crystal & space group & system & method & result \\
\hline
CuGaTeS & I2_12_12_1 & - & HSE06 hybrid DFT & calculated band gap 1.36 eV \\
Sr2Bi3Nb3O14 & P-1 & - & r2SCAN meta-GGA & bulk modulus 62 GPa \\
nickel gallate & Imma & - & r2SCAN meta-GGA & shear modulus 92 GPa; Young's modulus 241 GPa \\
MnPdO4 & Cmmm & (010) surface & r2SCAN meta-GGA & surface energy 1.23 J/m² \\
Ho5NiPb3 & P6_3/mcm & - & r2SCAN meta-GGA & width of the hyperbolic range of photon energy 0.00 eV; chroma C* 6; lightness L* 74; redness a* 4; yellowness b* -5; least plasma energy over polarisations 1.77 eV \\
Ac3Mg2Zn9 & Immm & - & Meep, on r2SCAN+rVV10 & wire-grid extinction ratio at 365 nm 27.4 dB; wire-grid transmittance at 365 nm 70 % \\
ZnAuGaSe3 & Cm & (51-2) surface & r2SCAN+rVV10 & surface energy 0.37 J/m² \\
BaAgBiSe3 & P2_1/m & - & HSE06 hybrid DFT & calculated least direct gap 1.65 eV \\